Simulation summary

According to HSE, Hg<sub>2</sub>PO<sub>3</sub>F (mercury(I) monofluorophosphate) (space group Ibam) has a calculated E<sub>g</sub> (direct) of 2.74 eV.